Q: What does hybrid DFT (HSE06) give for ordered Hg₀.₅Zn₀.₅Te (No. 186)?
A: The computed VBM–CBM gap is 0.60 eV.

Task: estimate the DFT (LDA) result for RhPtNiGa (No. 216) (+2.25% equibiaxial strain in (110), other strain components zero).
Answer: density of states within about 0.2 eV of the Fermi energy 1.238 states/eV per atom, mean Fermi speed 1.816 10⁵ m/s, degree of spin polarisation around E_F -54.50 %, maximum atom-resolved spin moment 0.520 μB, magnetocrystalline anisotropy energy (positive for an easy axis) 0.005 meV atom⁻¹ and uniaxial magnetocrystalline anisotropy constant K_u (positive for easy axis) 0.062 MJ/m³

Task: estimate the SevenNet-l3i5 (machine-learned potential) result for VMnPd6 (P4/mmm) (at 10 GPa).
Answer: elastic stiffness coefficient c44 108.8 GPa, Poisson's ratio (Voigt–Reuss–Hill average) 0.328, longitudinal acoustic velocity (polycrystalline average) 5.338 km s⁻¹, transverse sound velocity v_t of the polycrystalline aggregate 2.704 km s⁻¹ and θ_D^el 372.3 K

Q: What does DFT (r2SCAN) give for Pt3Cu4 (R3m)?
A: The V/N is 13.4 A^3/atom.

Task: estimate the SOGGA11 result for Li₃BiO₄ (No. 13) (remark: doubtful: it includes the strain energy of another functional's geometry).
Answer: formation energy from the elements -1.34 eV atom⁻¹

Q: What does G0W0+BSE give for Ba₂SrTa₂O₈ (No. 166) (keeping the Ba₂SrV₂O₈ lattice)?
A: The real part of the complex refractive index at 589 nm with excitonic effects is 1.998.

Q: What does DFT (r2SCAN) give for ZnRhSi2 (P4/nmm) (+3% uniaxial strain along [010])?
A: The c lattice constant is 9.126 Å, the calculated density is 6.372 g/cm³, the mean nearest-neighbor separation is 2.439 Å, the minimum first-shell distance around Rh is 2.385 Å, the longest Rh–neighbour distance in the first coordination sphere is 2.715 Å and the average transverse strain is -1.094 %.

Task: estimate the SevenNet-0 (machine-learned potential) result for ZrIn₃ (No. 139).
Answer: elastic stiffness coefficient c11 78.29 GPa, elastic stiffness coefficient c12 88.67 GPa, elastic stiffness coefficient c13 53.53 GPa, elastic stiffness coefficient c33 95.43 GPa and elastic stiffness coefficient c44 12.41 GPa

Q: What does PBEsol+DMFT give for CuNi₃Au₃In₃ (No. 156)?
A: The highest long-lived on-site d-electron moment in the paramagnetic (PM) phase is 0.153 μB, the largest instantaneous d-shell moment m_inst is 0.981 μB and the quasiparticle mass enhancement factor m*/m_b is 1.364.

Q: What does DFT-PBEsol give for Pt2Ni3B2 (C2/m)?
A: The R at 589 nm is 59.50 %, the n(589 nm) is 2.528, the 589 nm extinction coefficient is 3.538, the n(193 nm) is 1.927 and the 193 nm extinction coefficient is 1.678.

Task: estimate the TASK result for a sheet of HfZrTi2Se8 (+1% uniaxial strain in its plane, at right angles to a shortest lattice vector, other dimensions held).
Answer: ionization energy 5.72 eV

Q: What does DFT (r2SCAN) give for Y₂Pd₆In (No. 164)?
A: The elastic stiffness coefficient c44 is 8.80 GPa and the Poisson's ratio (Voigt–Reuss–Hill average) is 0.419.

Q: What does PBEsol+DMFT give for VPtS₂Se₂ (No. 6) (keeping the TaPtS₂Se₂ lattice)?
A: The highest long-lived on-site d-electron moment in the paramagnetic (PM) phase is 1.037 μB, the largest instantaneous d-shell moment m_inst is 1.972 μB and the quasiparticle mass enhancement factor m*/m_b is 2.344.

Q: What does HSEsol give for Mg2LuBiO6 (R3)?
A: The conduction-band effective mass is 0.46 m_e.

Q: What does DFT (r2SCAN) give for FePd₈ (No. 139) (keeping the FeAu₈ lattice)?
A: The computed VBM–CBM gap is 0.00 eV.

Q: What does DFT (r2SCAN) give for Pd2Pt7AuAg (Cm)?
A: The V/N is 15.6 A^3/atom.

Q: What does DFT (r2SCAN) give for Pd₂Cu₃In₂ (No. 12) (remark: without LO-TO splitting)?
A: The top zone-centre optical mode is 198 cm⁻¹.

Q: What does mBEEF give for Li₃AsSSe₃ (No. 38) (ordered, space group Cm, 42% unlike pairs) (remark: doubtful: it includes the strain energy of another functional's geometry)?
A: The ΔE relative to the Cm ordered structure (50% unlike pairs) is 181.1 meV atom⁻¹.

Q: What does CHGNet 0.3.0 (machine-learned potential) give for Na2NiPbO4 (P2/m)?
A: The B_0 is 79 GPa.

Task: estimate the SCAN result for RbTaP₂O₈ (No. 12).
Answer: computed E_g^dir 3.963 eV

Task: estimate the optPBE-vdW result for LiSeAsO (Cm).
Answer: V/N 19.5 A^3/atom

Q: What does DFT (r2SCAN) give for LaSc₃O₆ (No. 148)?
A: The conduction-band effective mass is 1.54 m_e.

Q: What does hybrid DFT (HSE06) give for NaAgI₆ (No. 2) (+1.5% equibiaxial strain in (001), other strain components zero)?
A: The conduction-band effective mass is 1.18 m_e.

Q: What does SevenNet-0 (machine-learned potential) give for MgRuCo₂C (No. 123) (under biaxial strain of -1.5% in the (001) plane)?
A: The energy difference ΔE with respect to the unstrained lattice is 5.561 meV atom⁻¹ and the average in-plane stress (tensile positive) is -5.338 GPa.

Task: estimate the HSE03 result for MgLaYAl (P42/mmc).
Answer: computed VBM–CBM gap 0.00 eV

Task: estimate the DFT (r2SCAN) result for α-ThSi2-type lanthanum disilicide.
Answer: density of states within about 0.4 eV of the Fermi energy 0.433 states/eV per atom

Task: estimate the r2SCAN+D3(BJ) result for C₄H₈N₂O₂Se (No. 2) (ε_[010] = +1.5%, uniaxial).
Answer: V/N 9.7 A^3/atom

Task: estimate the hybrid DFT (HSE06) result for LaYO3 (P2/c).
Answer: conduction-band effective mass 1.51 m_e

Task: estimate the DFT (r2SCAN) result for Mn₅Pt (No. 189) (keeping the Mn₅Ni lattice).
Answer: B_0 435 GPa

Q: What does DFT (r2SCAN) give for Hf₄BC₃ (No. 221)?
A: The unit-cell edge length a is 4.676 Å, the calculated density is 12.36 g/cm³, the mean nearest-neighbor separation is 2.338 Å, the minimum first-shell distance around Hf is 2.338 Å and the longest Hf–neighbour distance in the first coordination sphere is 2.338 Å.

Task: estimate the DFT (r2SCAN) result for TaNb₂VN₄ (No. 25) (under biaxial strain of +2% in the (001) plane).
Answer: longest V–neighbour distance in the first coordination sphere 2.189 Å and strain along the (001) plane normal -1.051 %

Q: What does AM05 give for Ti₂Fe₂In (No. 127)?
A: The total magnetic moment per atom is 0.50 Bohr magnetons per atom.